According to DFT (PBEsol), a neutral Hf vacancy (3-fold site) in Hf4GaN2 (space group P21/m) (28-atom cell) (remark: doubtful: it relaxed to a cell whose proportions differ from the given one's by over 8%) has a density of states within about 0.4 eV of the Fermi level of 0.339 states/eV per atom.
At the LAK level, C_N (next to 3 V and 3 Zr) in trigonal ZrTiVN3 (space group P3m1) (16.7% C-doped) shows a density of states within about 0.4 eV of the Fermi level of 0.465 states/eV per atom.
At the DFT (r2SCAN) level, V_Ni[0] (site 1 of 2) in orthorhombic CoNi3Si8 (space group Fmmm) (calculated in a cell of 24 atoms) shows a density of states within about 0.4 eV of the Fermi level of 0.232 states/eV per atom.
According to DFT (r2SCAN), V_O[0] (2-fold site) in tetragonal BaCaTa2O6 (space group P4/mmm) (calculated in a cell of 30 atoms) has a density of states within about 0.4 eV of the Fermi level of 0.231 states/eV per atom.
According to hybrid DFT (HSE06), hexagonal Sn2GeSi (space group P-6m2) has a density of states within about 0.4 eV of the Fermi level of 0.020 states/eV per atom.
At the DFT (PBEsol) level, orthorhombic CuAg6Pd5Sn4 (space group Fmm2) shows a density of states within about 0.4 eV of the Fermi level of 0.367 states/eV per atom and an energy of mixing from Cu3Ag3Sn2 and Ag3Pd3Sn2 in the Pmm2 structure of -13.03 meV/atom.
At the r²SCAN+SOC level, tetragonal Ti6In2N (space group P4/mmm) shows a density of states within about 0.4 eV of the Fermi level of 1.080 states/eV per atom.
According to MS-B86bl, rhombohedral La8As3P3N (space group R-3m) has a density of states within about 0.4 eV of the Fermi level of 0.550 states/eV per atom.
At the r²SCAN+SOC level, Nb_Mg in AlB2-type MgB2 (space group P6/mmm) (1-in-8 replacement) shows a density of states within about 0.4 eV of the Fermi level of 0.259 states/eV per atom.
At the DFT (r2SCAN) level, Fe_V in A15 V3Pt (1-in-24 replacement) (remark: doubtful) shows a density of states within about 0.4 eV of the Fermi level of 1.014 states/eV per atom, a spin polarisation near the Fermi level of -2.01 %, a net spin moment of the cell of 1.723 μB and a largest spin moment on one atom of 2.868 μB.
According to DFT (r2SCAN), rhombohedral Y3ScRu6Ni2 (space group R3m) has a density of states within about 0.4 eV of the Fermi level of 0.794 states/eV per atom and an energy of mixing from Sc2Ru3Ni and Y2Ru3Ni in the R-3m structure of 6.375 meV/atom.
At the WC level, a neutral C vacancy (site 5 of 5) in Zr3TiMoC5 (space group Cm) (30-atom cell) shows a density of states within about 0.4 eV of the Fermi level of 0.243 states/eV per atom.